DFT (PBEsol) gives tetragonal LiCo2SbSe4 (space group I-42m, tetragonal) (-1% biaxial strain in the (001) plane) a DOS near EF (about ±0.2 eV) of 0.822 states/eV per atom, a strain energy of 0.497 meV/atom and a mean biaxial stress (tension positive) of -0.384 GPa.

PET-OMAD-S (machine-learned potential) gives rhombohedral ordered Hg0.5Mg0.5S (space group R3m, rhombohedral) a bulk modulus B of 57 GPa.

CAM-B3LYP predicts that Zn2HgS2Te (space group Cm) (on the lattice of Cd2HgS2Te) has a theoretical smallest direct gap of 3.423 eV.

PET-MAD-S 1.6 (machine-learned potential) predicts that tetragonal Ca3ScAu4 (space group P4/mmm, tetragonal) has a bulk modulus B of 59 GPa.

HSEsol predicts that hexagonal MoCo7 (space group P-6m2, hexagonal) has a magnetic moment of 1.40 Bohr magnetons per atom.

DFT (PBEsol) predicts that monoclinic K3NaAu2Sb2 (space group Pm, monoclinic) (remark: doubtful) has a static dielectric constant κ of 15.8.

DFT (PBEsol) gives Sc3YN2 (space group P63/mmc) (-2.4% biaxial strain in the (0001) plane) a DOS near EF (about ±0.4 eV) of 0.661 states/eV per atom, a strain energy of 17.27 meV/atom and a mean biaxial stress (tension positive) of -7.365 GPa.

HSE06 hybrid DFT predicts that Al4As3Sb (space group I-42m) has a mass density of 3.874 g/cm^3, a mean nearest-neighbor separation of 2.489 Å, a unit cell dimension a of 5.799 Å and a c lattice constant of 23.18 Å.

rev-vdW-DF2 predicts that trigonal SnPt2SSe5 (space group P3m1, trigonal) (-2.4% biaxial strain in the (0001) plane) has a strain energy of 11.59 meV/atom and a mean biaxial stress (tension positive) of -3.559 GPa.

vdW-DF-cx gives tetragonal V2Si (space group I4/mcm, tetragonal) a DOS near EF (about ±0.2 eV) of 1.103 states/eV per atom.

r2SCAN meta-GGA gives orthorhombic LaYScGaC (space group Pmmm, orthorhombic) (+1.6% biaxial strain in the (001) plane) a unit cell dimension a of 4.609 Å, a unit-cell edge length b of 5.083 Å, a c lattice constant of 15.00 Å, a mass density of 5.025 g/cm^3, a mean nearest-neighbor separation of 2.600 Å and a minimum first-shell coordination distance d_min of Sc of 2.304 Å.

HSE06+D3(BJ) predicts that rhombohedral Sb4S3 (space group R-3m, rhombohedral) (-1.5% biaxial strain in the (0001) plane) has a theoretical energy band gap of 0.00 eV.

SCAN+rVV10 predicts that trigonal Sn3S4Te2 (space group P3m1, trigonal) (-1% biaxial strain in the (0001) plane) has a volume per atom of 25.7 Å3/atom.

HSE06+D3(BJ) predicts that orthorhombic CdSnZn2O4 (space group Imm2, orthorhombic) (on the lattice of MgSnZn2O4) has a theoretical energy band gap of 1.68 eV.

rev-vdW-DF2 gives 1T-HfTe2 (space group P-3m1) a volume per atom of 29.8 Å3/atom.

PBEsol+SOC gives Au2NiSn (space group P4/mmm) a DOS near EF (about ±0.2 eV) of 0.642 states/eV per atom.